r²SCAN+rVV10, against HSE06's band edges predicts that an arsenic atom occupying a selenium lattice site (AsSe) in Mg₁₈GeSe₁₃S₆ (space group R-3) has a dopant acceptor level above the valence-band top of 0.86 eV.

r²SCAN+rVV10, against HSE06's band edges predicts that a silicon atom occupying a phosphorus lattice site (SiP) in BPH (space group P-3m1) has a dopant acceptor level above the valence-band top of 0.98 eV and a defect's deepest level, from the nearer band edge of 0.98 eV.

a hydrogen-like model (on r²SCAN+rVV10's band mass) predicts that a scandium atom occupying a hafnium lattice site (ScHf) in Hf₂SnO₅ (space group P2₁/c) (remark: a hydrogen-like estimate) has a dopant acceptor level above the valence-band top of 0.06 eV and a defect's deepest level, from the nearer band edge of 0.06 eV.

r²SCAN, against HSE06's band edges predicts that a calcium atom occupying a lanthanum lattice site (CaLa) in La₂SnO₅ (space group Pnma) has a dopant acceptor level above the valence-band top of 1.27 eV and a defect's deepest level, from the nearer band edge of 1.27 eV.